Simulation summary

We ran r2SCAN on LiYbAs (space group Pnma) and found that its net magnetic moment is 0.00 μB per atom.
We ran r2SCAN+rVV10 on MgMnI<sub>4</sub> (space group No. 166) and found that its volume is 33.9 Å³ per atom.
When CsF<sub>3</sub> (space group No. 63) is calculated with r2SCAN, the formation energy is -1.57 eV per atom.
When Cs<sub>2</sub>TlAsI<sub>6</sub> (space group No. 12) is calculated with r2SCAN+rVV10, the density is 4.89 g/cm³ and the cohesive energy is 2.51 eV/atom.
When 2H-SnS<sub>2</sub> is calculated with HSE06+D3, the calculated least direct gap is 2.84 eV, the calculated band gap with spin-orbit coupling is 2.19 eV, the density is 4.65 g/cm³ and the energy above competing phases is -82 meV/atom. In experiments on it, the smallest direct gap is 2.88 eV (CdI2 type (C6), direct transition, optical absorption), the band gap is 2.22 eV (single crystal, n-type, grown by chlorine vapor transport) and the density is 4.5 g/cm³ (berndtite, synthetic).
We ran r2SCAN on NaLiCdO<sub>2</sub> (space group No. 24) and found that its formation energy is -1.49 eV per atom.
We ran r2SCAN, from the optical spectrum on CsAgCl<sub>3</sub> (space group No. 139) and found that its plasma energy of the free electrons is 2.17 eV.
We ran r2SCAN on PdPt<sub>2</sub>B (space group No. 63) (spin-paired calculation) and found that its density is 15.91 g/cm³, its cohesive energy is 5.64 eV/atom and its states at Fermi level is 0.393 per eV per atom.